orthorhombic CrMnO4 (chromium manganese oxide) (Cmmm, #65)
functional: GGA-PBEsol
formation energy: -1.88 eV/atom

monoclinic YSc2N3 (yttrium scandium nitride) (C2/m, #12)
functional: r2SCAN meta-GGA
formation energy: -2.10 eV/atom

trigonal LaTiTaO6 (lanthanum titanium tantalum oxide) (P312, #149)
functional: SevenNet-l3i5 (machine-learned potential)
formation energy: -3.20 eV/atom

tetragonal HfSnO4 (hafnium tin oxide) (P-4m2, #115)
functional: GGA-PBEsol
formation energy: -2.60 eV/atom